Calculated properties

| formula | space group | system | method | remark | result |
|---|---|---|---|---|---|
| copper monoiodide (CuI) | F-43m | fully relaxed (111)[11-2] shear deformation | r2SCAN | - | shear stress (true) at 42% applied shear strain 2.27 GPa; shear stress (true) at 45.5% applied shear strain 2.33 GPa; shear stress (true) at 46.4% applied shear strain 2.35 GPa; shear stress (true) at 47.2% applied shear strain 2.34 GPa; shear stress (true) at 48.1% applied shear strain 2.31 GPa |
| elemental rhodium (Rh) | Fm-3m | fully relaxed (110)[1-10] shear deformation | RPBE | past the first instability in r2SCAN | shear stress (true) at 17.5% applied shear strain 15.7 GPa; shear stress (true) at 21% applied shear strain 16.8 GPa; shear stress (true) at 22.5% applied shear strain 16.9 GPa; shear stress (true) at 24.5% applied shear strain 16.7 GPa; shear stress (true) at 28% applied shear strain 14.5 GPa |
| Co | P63/mmc | in shear on (11-20) along [0001], other stresses relaxed | RPBE | - | shear stress (true) at 1.4% applied shear strain 1.27 GPa; shear stress (true) at 3.5% applied shear strain 3.11 GPa; shear stress (true) at 7% applied shear strain 5.83 GPa; shear stress (true) at 10.5% applied shear strain 7.78 GPa |